Computed values

DLPNO-CCSD(T)/CBS//B3LYP-D4 plus ωB97M-V/SMD solvation run on HF attack on a Si(OH)₂F-OSi(OH)₃ cluster representing SiO₂ with Si–O bond rupture in aqueous medium, associative path, 1 extra explicit water, 1 M etchant (remark: this method missed its lab check; the change with temperature is unreliable) finished: log10 k (Eyring, per bond, k in s⁻¹, 80 °C, 1 M etchant) = 2.1
HSE06 run on monoclinic hafnium(IV) oxide, interstitial H paired with a Hf-site vacancy, M_tot = 0 μ_B at q = +1, M_tot = 1 μ_B at q = 0, metastable state at q = 0 (remark: a lower electronic state was found; the carrier changes its orbital on the way; one vibration describes it poorly; such barriers missed their lab check, and real ones can be far lower) finished: Marcus barrier for conduction-band electron capture by the +1 charge state = 0.07 eV
harmonic transition-state theory on RPBE//rev-vdW-DF2 run on reaction Ti(NH3)CpCl* → TiCpCl* + NH3* on N/Ti-terminated TiN(100) finished: log10 of the forward rate constant in s⁻¹ at 200 °C = 12.5, log10 of the forward rate constant in s⁻¹ at 300 °C = 12.6, log10 of the forward rate constant in s⁻¹ at 400 °C = 12.7, log10 of the backward rate constant in site⁻¹ s⁻¹ at 300 °C and unit coverages = 9.1
G0W0@ωB97X-D3(BJ)//ωB97X-D3(BJ) run on gaseous SnClBr2, name: dibromochlorotin (remark: not checked against measurements) finished: ionisation energy of occupied level 7, counted from the highest, degenerate levels grouped = 12.3 eV, ionisation energy of occupied level 8, counted from the highest, degenerate levels grouped = 12.6 eV, ionisation energy of occupied level 9, counted from the highest, degenerate levels grouped = 12.9 eV, ionisation energy of occupied level 10, counted from the highest, degenerate levels grouped = 13.0 eV, ionisation energy of occupied level 11, counted from the highest, degenerate levels grouped = 13.2 eV, ionisation energy of occupied level 12, counted from the highest, degenerate levels grouped = 13.5 eV
RPBE on r2SCAN geometries run on Na_i in amorphous Ta₂N, geometry-optimized from the largest cavities, site average (remark: not checked against measurements; a learned potential made the glass; the glass settled further at some sites; an estimate, as the glass settled further at some sites) finished: heat of solution relative to bulk Na = 1.77 eV
binary-encounter-Bethe (BEB) theory on Hartree-Fock orbitals with an ωB97M-V threshold run on gaseous Sb(NHMe)3, name: tris(methylamido)antimony (remark: not checked against measurements) finished: ionization rate constant K_iz for Maxwellian electrons at T_e = 2 eV = 7.6e-16 m³/s, ionization rate constant K_iz for Maxwellian electrons at T_e = 3 eV = 5e-15 m³/s, ionization rate constant K_iz for Maxwellian electrons at T_e = 5 eV = 2.9e-14 m³/s, ionization rate constant K_iz for Maxwellian electrons at T_e = 10 eV = 1.4e-13 m³/s
HSE06-D3(BJ)//r2SCAN+rVV10 run on fluorinated bixbyite In2O3(111), with 3.4 F per nm², ligand transfer F* + Sn(acac)2 → acac* + SnF(acac), which hands acac to a top In atom (originally bonded to 3 O and 3 F), 1.78 nm² cell (remark: not checked against measurements; the reagent may bind far more strongly at the surface's O) finished: adsorption energy E_ads prior to reaction, with negative values for exothermic adsorption = -1.59 eV
r2SCAN+rVV10 run on (001)-oriented polar orthorhombic ZrO₂ (space group Pca2_1) between short-circuited titanium-terminated TiN(111) electrodes, 8 cation planes thick, rock-salt TiN strained to fit the film, abrupt single-domain model, polarization counted from cubic fluorite, with 1 O added for each outermost cation at its top interface, polarized toward the top interface (remark: not checked against measurements; includes any change in the interface's reconstruction) finished: uncorrected ΔE_ox (stoichiometric → oxidised interface, vs. O₂ at 0 K) = -5.56 eV per O added